## monoclinic hafnia, point defect La_Hf, charge -1, atom: Hf with 7 O at 2.04 to 2.26 Å, 3.4 Å from the defect
PBEsol ΔSCF on r²SCAN geometries results
remark: such values missed their lab check, which had only other elements; the frozen core may make Hf's shifts 10 to 20% too large
Hf 4f core-level shift (CLS) referenced to the ideal bulk crystal: -0.34 eV